Computed values

DFT (PBE) run on antifluorite sodium monoxide, under 7.5 GPa (remark: without LO-TO splitting) finished: ω_max(Γ) = 345 1/cm
LDA (VWN) run on LiZnP (F-43m), at 8 GPa finished: hole effective mass (harmonic mean over directions) = 0.223 m0